DFT results

* monoclinic HfO2 (P21/c), (Si_Hf + Si_Hf) complex, charge state -2: r2SCAN (remark: such values missed their lab check) initial-state O 1s binding-energy shift from the perfect crystal (one atom 3.2 Å from the defect's centre) -0.87 eV, initial-state O 1s binding-energy shift from the perfect crystal (one atom 3.4 Å from the defect's centre) -1.04 eV, initial-state O 1s binding-energy shift from the perfect crystal (one atom 3.5 Å from the defect's centre) 0.35 eV, initial-state O 1s binding-energy shift from the perfect crystal (one atom 3.6 Å from the defect's centre) -1.15 eV, initial-state O 1s binding-energy shift from the perfect crystal (one atom 3.7 Å from the defect's centre) -0.14 eV, initial-state O 1s binding-energy shift from the perfect crystal (one atom 4.3 Å from the defect's centre) -0.97 eV
* CoSi (P213), free-standing 0.62 nm thick (110) film, 12-layer slab, both surfaces Si-terminated, cut 0.58 Å above the underlying Co/Si layer, ordered H overlayer at 3.7 atoms/nm² on the upper surface only: r2SCAN (remark: magnetic here, unlike the bulk, perhaps spuriously) relaxed interlayer spacing (layers 1 and 2 from the top) 0.587 Å, relaxed interlayer spacing (layers 2 and 3 from the top) 0.585 Å, relaxed interlayer spacing (layers 3 and 4 from the top) 0.235 Å
* bare Ir(111), band of the symmetric Si-C stretch of CH3 bonded to Si (one mode per cell) at the reacting site before the step SiMe3* → SiMe2* + Me* (earlier: SiMe3(NMe2) dissociates at its bond to NMe2), 1.0 nm² cell: rev-vdW-DF2 (remark: not checked against measurements) infrared intensity (per cell, field normal to the surface) 7.6 km/mol
* amorphous indium gallium zinc oxide with an atomic ratio of In:Ga:Zn = 3:1:1, In atom (bonded to 6 O; to 5 O without the defect; 3.31 Å from the defect) at an O vacancy with one H 3.4 Å away (charge -1; as H on metal; the missing O was bonded to 2 In, 1 Ga and 1 Zn; the metals nearest to the vacant site are In at 1.9 Å, In at 1.9 Å, In at 2.5 Å, Zn at 2.5 Å and Ga at 3.3 Å): r2SCAN (remark: not checked against measurements; a learned potential made the glass; metals trap two of the electrons, and in HSE06 such forms are almost never as stable as charge +1; without the cell's charged background, about 0.2 eV higher per unit of positive charge; with the core hole its sign may differ) initial-state In 1s binding-energy shift (relative to its element's mean in the defect-free film) -0.11 eV, initial-state In 1s binding-energy shift (relative to the same atom without the defect) -0.05 eV
* bixbyite Y2O3, Mn on Y's site, charge +1, spin 3/2, on the Y site with 6 O at a mean 2.28 Å, about S6 symmetry, nucleus: Mn with 6 O at 1.99 to 2.00 Å, part of the defect and with the most spin: HSE06 net spin on the atom (in its Voronoi cell) 3.188 electrons, net s spin on the atom (in its PAW sphere) 0.021 electrons, net p spin on the atom (in its PAW sphere) 0.031 electrons, net d spin on the atom (in its PAW sphere) 3.126 electrons
* HfF4(-111), reaction HfCl3* + F* + HCl(g) → HfCl4* + HF(g) at a top Hf atom (originally bonded to 6 F), 1.78 nm² cell: rev-vdW-DF2//r2SCAN+rVV10 (remark: not checked against measurements; a state may be metastable) reaction energy of the ligand's uptake 0.77 eV
* Nb2N (P-31m), dissolved Na, rich limits from the elemental reference phases or the onset of spontaneous vacancy formation, neglecting secondary compound phases: r2SCAN (remark: this method missed its lab check) equilibrium activation energy of diffusion by Nb vacancies, from its most stable site (Nb-rich) 6.18 eV, equilibrium activation energy of diffusion by Nb vacancies, from its most stable site (N-rich) 4.60 eV
* (0001) surface of β-Si3N4 bearing 6.0 F and 6.0 NH per nm², one impact of a neutral 50 eV Ar atom, incident along the surface normal, on a trajectory passing 0.15 Å from the H atom 0.7 Å above the top and 0.52 Å from the N atom 0.2 Å below the top, substrate at 0 K, at the moment of maximum force on the projectile: PBEsol on r2SCAN geometries (remark: not checked against measurements; one trajectory, not a mean) potential energy (relative to the slab at rest and the projectile far away) 11.05 eV
* a regular Zr-O bond near the interface of amorphous ZrO2 on amorphous Al2O3, 1.3 Å into the amorphous ZrO2 from interface 1, total charge 0, reaction: Zr-O + H2 → Zr-H + H-O: RPBE + transition-state theory with a kT/h prefactor (remark: one path at one site in one model; not checked against measurements) log10 of the zero-point-corrected forward rate per second (at 125 °C) 9.3, log10 of the zero-point-corrected forward rate per second (at 400 °C) 11.0, log10 of the zero-point-corrected reverse rate per second (at 125 °C) 5.6, log10 of the zero-point-corrected reverse rate per second (at 400 °C) 8.8
* shorted metal/ZnO/metal structure ((0001)-oriented wurtzite film, Hf(0001) electrodes), 8 cation planes thick, hcp Hf strained to fit the film, single domain: RPBE on r2SCAN+rVV10 geometries (remark: the same calculation in HSE06 missed its lab check; an interface reacted; sensitive to the k-mesh; a band edge is near the Fermi level in r2SCAN+rVV10, so carriers may spill into the film) electron barrier (interface that the polarization points away from) -0.29 eV, electron barrier (interface that the polarization points toward) -0.09 eV, hole barrier (interface that the polarization points away from) 1.20 eV, hole barrier (interface that the polarization points toward) 1.00 eV
* unmodified copper (100), ordered monolayer of the carboxylic acid C12H22O2 (R-COOH → RCOO* + ½ H2, R = undec-10-enyl), Γ = 4.51 molecules nm⁻², 2/cell: optB88-vdW on rev-vdW-DF2 geometries (remark: not checked against measurements; noisy by about 0.05 eV) work function of the uncoated surface 4.85 eV
* amorphous In-Zn-O with In:Zn = 2:1, In atom (bonded to 6 O at 2.07 to 2.35 Å), sample 6, generated by quenching, no defect introduced: HSE06 on r2SCAN geometries (remark: such values missed their lab check, which had only other elements; a learned potential made the glass) quadrupole coupling C_Q of ¹¹⁵In -199 MHz